Computed values

Calculations on the molybdenum interstitial in corundum (Al$_2$O$_3$) (spin magnetic moments of 2 and 1 μB in charge states +2 and +1, respectively) with HISS (remark: such values missed their lab check) yield a Franck–Condon shift d$_{FC}$ in charge state +2, from the geometry of charge state +1 of 1.17 eV, a Huang–Rhys factor S for relaxation in charge state +2 from the geometry of charge state +1 of 13, an effective phonon energy ħΩ in charge state +2, along the +2/+1 configuration coordinate of 82 meV, a Franck–Condon shift d$_{FC}$ in charge state +1, from the geometry of charge state +2 of 1.17 eV, a Huang–Rhys factor S for relaxation in charge state +1 from the geometry of charge state +2 of 13 and an effective phonon energy ħΩ in charge state +1, along the +2/+1 configuration coordinate of 82 meV. Calculations on the tantalum interstitial in GaAs (spin magnetic moments of 2 and 1 μB in charge states +1 and 0, respectively) with r2SCAN (remark: one charge would lose its carrier to a band; such values missed their lab check) yield a Franck–Condon shift d$_{FC}$ in charge state +1, from the geometry of charge state 0 of 0.19 eV, a Huang–Rhys factor S for relaxation in charge state +1 from the geometry of charge state 0 of 16, an effective phonon energy ħΩ in charge state +1, along the +1/0 configuration coordinate of 11 meV, a Franck–Condon shift d$_{FC}$ in charge state 0, from the geometry of charge state +1 of 0.18 eV, a Huang–Rhys factor S for relaxation in charge state 0 from the geometry of charge state +1 of 14 and an effective phonon energy ħΩ in charge state 0, along the +1/0 configuration coordinate of 12 meV. Calculations on niobium incorporated on the gallium sublattice in monoclinic Ga$_2$O$_3$ (Ga site with O coordination number 6 and average bond distance 2.00 Å, supercell moment 0 μB for charge +2, 1 μB for charge +1) with r2SCAN (remark: from an extrapolated curve; such values missed their lab check) yield a Franck–Condon shift d$_{FC}$ in charge state +1, from the geometry of charge state +2 of 0.92 eV and a Huang–Rhys factor S for relaxation in charge state +1 from the geometry of charge state +2 of 19. With HSE06, we obtain for a nitrogen vacancy complexed with zinc incorporated on the aluminum sublattice in AlN (spin magnetic moments of 1 and 0 μB in charge states -1 and -2, respectively) (remark: such values missed their lab check) a Franck–Condon shift d$_{FC}$ in charge state -1, from the geometry of charge state -2 of 0.79 eV, a Huang–Rhys factor S for relaxation in charge state -1 from the geometry of charge state -2 of 16, an effective phonon energy ħΩ in charge state -1, along the -1/-2 configuration coordinate of 41 meV, a Franck–Condon shift d$_{FC}$ in charge state -2, from the geometry of charge state -1 of 0.75 eV, a Huang–Rhys factor S for relaxation in charge state -2 from the geometry of charge state -1 of 15 and an effective phonon energy ħΩ in charge state -2, along the -1/-2 configuration coordinate of 42 meV.